DD-PBE0 gives an O vacancy in amorphous In-Ga-Sn-Zn oxide (In:Ga:Sn:Zn = 2:1:1:2) (site-averaged value) (remark: a learned potential made the glass; leaves out levels buried in the valence band, so may be too shallow; some of its traps are shallow in r2SCAN, and may ionise in a larger cell) a filled Kohn-Sham defect level relative to the conduction band minimum, charge 0 of -1.85 eV.
r²SCAN+rVV10 gives the etch step (*N)2(*NH)SiF + HCl(g) → (*N)2SiClF···*NH2 (HCl adding across the Si-N back bond (to *NH)) on (0001) face of beta-Si3N4 carrying 6.0 OH and 6.0 NH groups per square nanometer (supercell cross-section 1.50 nm²) (remark: the surface is metastable, as it has a lower form) a zero-point contribution to the activation barrier measured from the adsorbed reactant of 0.10 eV and a ΔZPE for reactant adsorption of 0.06 eV.
HSE06 on r²SCAN geometries predicts that an O atom (bonded to 2 In and 1 Ga at 1.88 to 2.20 Å) in a-In-Ga-O (cation ratio In:Ga = 1:5) (sample 6, generated by quenching, no defect introduced) (remark: such values missed their lab check; a learned potential made the glass) has a nuclear quadrupole coupling constant C_Q of ¹⁷O of 6.37 MHz.
r²SCAN+rVV10 gives the reaction Si-H + CH3OH → Si-OCH3 + H2 of one molecule with one Si-H bond in a-Si:H with C_H = 10 at.% (simulation cell: H12Si108) (at one 1.5 Å bond picked as typical, with the attacked Si bonded to H at 1.50, Si at 2.33, Si at 2.35 and Si at 2.48 Å, and the leaving H to 1 Si, before the molecule comes) (remark: a learned potential made the glass) a partial charge of the attacked silicon from Bader analysis of 0.65 e and a net atomic charge of the leaving H from Bader analysis of -0.62 e.
optB88-vdW//rev-vdW-DF2 gives N2 on ruthenium(0001) with a chd precoverage of 1.9 per nm² (1.59 nm² cell, chd: 1,3-cyclohexadiene) (remark: the same calculation in rev-vdW-DF2 missed its lab check on clean surfaces; the clean surface's cell may differ in width) an adsorption energy penalty vs. the clean surface (positive = weaker binding) of -0.13 eV.
r²SCAN on HSE06 geometries gives interstitial platinum (Pt_i) in alpha-gallium mononitride (charge +1, spin 1/2, about C1 symmetry, nucleus: Ga with 4 N at 1.92 to 1.98 Å and 1 Pt at 2.65 Å, 2.65 Å from the atom with the most spin) (remark: the sign means little, as η is near 1) a ⁶⁹Ga quadrupolar coupling constant CQ of 17.7 MHz.
DFT (r2SCAN) gives an O atom (bonded to 4 Zn; 2.74 Å from the defect) at an O vacancy holding one H (charge -1; as H on metal; the missing O was bonded to 4 Zn; nearest metals Zn at 1.6 Å, Zn at 1.8 Å, Zn at 1.8 Å, Zn at 2.5 Å and Zn at 3.4 Å) in a-Ga-Zn-O (cation ratio Ga:Zn = 1:5) (remark: not checked against measurements; a learned potential made the glass; metals trap two of the electrons, and in HSE06 such forms are almost never as stable as charge +1; without the cell's charged background, about 0.2 eV higher per unit of positive charge; with the core hole its sign may differ) an initial-state contribution to the O 1s binding energy shift from the average over O atoms in the defect-free film of -0.10 eV and an initial-state oxygen 1s core-electron binding energy minus that of the same atom without the defect of -0.25 eV.
hybrid DFT (HSE06) predicts that a Si vacancy near the interface of nitrided SiO2 on the polar faces of 4H-SiC (1.3 Å into the 4H-SiC from interface 2, the C face, (000-1), of 4H-SiC against nitrided SiO2, at a site bonded to 2 C + 2 N, Fermi level at the VBM of 4H-SiC, against Si) (remark: one site in one model; includes a wider rearrangement of the stack; not checked against measurements) has a defect formation energy in charge state 0 of 4.70 eV, a defect formation energy in charge state -1 of 6.90 eV and a defect formation energy in charge state -2 of 9.91 eV.
ωB97M-V/C-PCM//B3LYP-D4 predicts that the aqueous cleavage of the Si-Si bond of SiH2-Si on an edge of a ten-atom silicon cage capped with H, as on a (100) face (a cluster model of silicon), by water (helped by H3PO4) (3 additional explicit waters, etchant concentration 1 mol/L, direct mechanism with no adduct formation, alternative to the lowest-energy path located) (remark: this method missed its lab check) has a largest free energy barrier at 25 °C measured from the reactants or any preceding minimum of 138.8 kJ mol⁻¹.
PW6B95-D3(BJ)//ωB97X-D3(BJ) gives the gas-phase ligand exchange MoO2Br2 + GeH4 → MoH(O)2Br + GeH3Br (remark: not checked against measurements) a ΔH_rxn at 298 K of 62.6 kJ mol⁻¹.
DFT (r2SCAN) predicts that an O atom (bonded to 2 Ga; to 3 Ga without the defect; 1.48 Å from the defect) at interstitial H (charge -1; as a hydroxyl; nearest metals Ga at 2.4 Å, Zn at 2.5 Å, Zn at 2.5 Å, Ga at 2.6 Å and Ga at 2.7 Å) in amorphous Ga-Zn oxide (Ga:Zn = 5:1) (remark: such values missed their lab check; a learned potential made the glass; metals trap two of the electrons; includes a lasting rearrangement of the glass) has a nuclear quadrupole coupling constant C_Q of ¹⁷O of -4.67 MHz and an EFG tensor asymmetry of 0.54.
binary-encounter-Bethe (BEB) theory on G0W0 levels//ωB97X-D3(BJ) predicts that gaseous Si(NMe2)2(OEt) (name: bis(dimethylamido)(ethoxo)silicon) (remark: not checked against measurements) has a Maxwellian-averaged ionization rate coefficient at an electron temperature of 2 eV of 1.1e-15 m³/s, a Maxwellian-averaged ionization rate coefficient at an electron temperature of 3 eV of 7e-15 m³/s, a Maxwellian-averaged ionization rate coefficient at an electron temperature of 5 eV of 4e-14 m³/s and a Maxwellian-averaged ionization rate coefficient at an electron temperature of 10 eV of 2e-13 m³/s.
r²SCAN+rVV10 gives the reaction Si-C + HBr → Si-Br + H-C of one molecule with one Si-C bond in amorphous SiOCN with 11 at.% H (Si40O40N18C10H14 model) (lowest located in a site search for this bond type) (remark: barely checked against measurements; the glass is a bond-switching model; probably about 0.2 eV too low, to judge by coupled cluster on molecules) a transition-state energy relative to the gas-phase molecule and pristine glass of 0.48 eV.
RPBE ΔSCF on r²SCAN+rVV10 geometries gives a C atom (bonded to 3 H and C; one of 3 alike) of intact adsorbed tBuCOOH on clean Cu(111) surface (1.14 nm⁻² coverage) (remark: not checked against measurements; the hole is probably overscreened in this small cell) a core-level C 1s binding-energy shift (relative to C bonded to 3 H and C in gaseous tBuCOOH, a mean over 3 such atoms, after adding the adsorbate-free surface's work function) of -0.78 eV.
transition-state theory on HSE06-D3(BJ)//r²SCAN+rVV10 predicts that the etch step *Zn + *OH + HF(g) → *Zn-F + H2O(g) (HF turning OH into H2O) on hydroxylated wurtzite ZnO(10-10), with 3.0 terminal OH, 3.0 bridging OH and 3.0 H2O per nm² (supercell cross-section 1.34 nm²) (remark: not checked against measurements; the products lie above the transition state) has a common logarithm of the rate coefficient in s⁻¹ for crossing the barrier from the adsorbed state at 25 °C of 9.0, a common logarithm of the rate coefficient in s⁻¹ for crossing the barrier from the adsorbed state at 250 °C of 10.5 and a common logarithm of the rate coefficient in s⁻¹ for crossing the barrier from the adsorbed state at 600 °C of 11.3.
harmonic transition-state theory on r²SCAN+rVV10//rev-vdW-DF2 gives the decomposition of Si3H8* to SiH3SiH2SiH2* + H* over Ni/Si-terminated NiSi(111) in the presence of coadsorbed CH2CHCH2 (1.7 nm⁻²) (cell cross-section 1.16 nm^2) (remark: the same calculation in rev-vdW-DF2 missed its lab check on clean surfaces' barriers; the saddle has no imaginary mode on a rigid slab; the saddle is mainly another motion than the bond's breaking) a log10 of the forward rate coefficient in s⁻¹ at 200 °C of 11.4, a log10 of the forward rate coefficient in s⁻¹ at 300 °C of 11.5, a log10 of the forward rate coefficient in s⁻¹ at 400 °C of 11.6 and a common logarithm of the rate constant of the back reaction in s⁻¹ per site, at 300 °C and unit coverages of -0.1.
optB88-vdW//rev-vdW-DF2 gives NH2NH(ads) on N(CH3)2-precovered Mo(110) with a N(CH3)2 areal density of 4.5 × 10^14 cm⁻² (cell cross-section 1.12 nm^2) (remark: the same calculation in rev-vdW-DF2 missed its lab check on clean surfaces; the layer rearranges into a higher form than its reference, and a lower one may exist) an E_f (vs. NH3(g), H2(g)) of 0.47 eV and an adsorption energy penalty vs. the clean surface (positive = weaker binding) of 0.87 eV.
hybrid DFT (HSE06) gives the complex formed by antisite carbon on the silicon sublattice and chlorine at the carbon position (C_Si–Cl_C) in 4H-carborundum (lowest-energy configuration for each charge state) (remark: not checked against measurements) a lowest eigenvalue of the elastic dipole tensor in charge state +1, with the Fermi level at the VBM (positive for lattice expansion) of -6.8 eV, an intermediate principal value of the elastic dipole tensor (positive = expansive) for charge state +1, Fermi level at the VBM of -1.6 eV and a largest principal value of the elastic dipole tensor in charge state +1 with the Fermi level at the VBM (positive for lattice expansion) of 14.1 eV.
PBEsol on r²SCAN geometries predicts that vacancy-mediated migration of magnesium in zirconium disilicide in Cmcm (Si-site substitution with a V_Si partner, c < a < b setting) (remark: not checked against measurements) has a solute–vacancy binding energy (positive = attractive) of -0.14 eV.
G0W0@ωB97X-D3(BJ)//ωB97X-D3(BJ) predicts that gaseous BCl2(NMe3) (name: dichloro(trimethylamine)boron) (remark: not checked against measurements) has an EB of occupied level 19 (numbered from the HOMO, degenerate levels grouped) of 24.2 eV, an EB of occupied level 20 (numbered from the HOMO, degenerate levels grouped) of 24.8 eV and an EB of occupied level 21 (numbered from the HOMO, degenerate levels grouped) of 30.6 eV.
r²SCAN with a full core hole gives an O atom (of a hydroxyl; neighbours In at 2.12 Å (which has 5 O), In at 2.21 Å (6 O); H at 0.993 Å; 0.99 Å from the defect) at interstitial H (charge +1; as a hydroxyl; nearest metals In at 2.6 Å, In at 2.7 Å, In at 2.8 Å, In at 2.9 Å and In at 3.1 Å) in a-In-Zn-O (cation ratio In:Zn = 5:1) (remark: such values missed their lab check; a learned potential made the glass) an O K-edge XANES onset shift (same atom, with defect minus without) of 1.79 eV and an O K-edge XAS centroid shift vs. the same atom in the defect-free structure of 1.03 eV.
r²SCAN on HSE06 geometries predicts that the complex formed by calcium at the hafnium position and niobium at the hafnium position (Ca_Hf–Nb_Hf) in monoclinic hafnium(IV) oxide (charge 0, spin 1/2, about C1 symmetry, nucleus: Nb with 7 O at 1.86 to 2.32 Å, part of the defect, 3.73 Å from the atom with the most spin) (remark: not checked against measurements; this charge is never the stable one) has a ⁹³Nb quadrupolar coupling constant (CQ) of -71.8 MHz.
HSE06 on r²SCAN geometries predicts that an O atom (bonded to 1 In, 1 Ga and 2 Zn; 3.75 Å from the defect) at interstitial H (charge -1; as H on metal; nearest metals Ga at 1.6 Å, Ga at 1.9 Å, Zn at 3.1 Å, In at 3.1 Å and Ga at 3.4 Å) in amorphous multicomponent oxide with In, Ga and Zn cations in a mole ratio of 2:1:2 (remark: such values missed their lab check; a learned potential made the glass; usually not the lowest form at this charge; includes a lasting rearrangement of the glass) has a nuclear quadrupole coupling constant C_Q of ¹⁷O of -2.24 MHz.
RPBE gives O diffusion within the Σ5 symmetric tilt grain boundary with (210) boundary plane and [001] tilt axis in fcc Ir (remark: the same calculation in r2SCAN missed its lab check) a segregation energy referenced to the solute's lowest-energy site in bulk Ir (negative values favor segregation) of -1.24 eV.